Calculated properties

1. 2H-WSe2 [P63/mmc], Ta on W's site next to interstitial H, 2H polytype, at the measured lattice, charge 0, atom: Ta with 1 H at 1.98 Å, 6 Se at 2.55 to 2.59 Å and 2 W at 3.27 Å, part of the defect: r²SCAN ΔSCF (remark: such values missed their lab check, which had only other elements; the frozen core may make Ta's shifts 10 to 20% too large) Ta 4f core-level binding energy shift relative to substitutional Ta on the W site in charge state -1 0.68 eV, initial-state Ta 4f binding-energy shift with respect to the Ta_W defect with charge -1 0.64 eV, core-hole screening contribution to the Ta 4f binding-energy shift with respect to substitutional Ta_W with charge -1 0.04 eV
2. TaN(001)/amorphous Al2O3/TaN(001) with an excess of 4.8 O atoms nm⁻², Ta atom (bonded to 1 O at 2.02 Å and 5 N at 2.14 to 2.34 Å; bonded to the added O; 4.3 Å into the electrode from the electrode's other outer plane) at interstitial O (3.3 Å into the electrode from the electrode's outer plane) in a stack: LAK ΔSCF on r²SCAN geometries (remark: atoms' shifts narrowly missed their lab check; one small model of the interface; the stack has a lower, rebuilt form; includes a wider rearrangement of the stack) Ta 4f chemical shift relative to the same atom in the absence of the defect 0.09 eV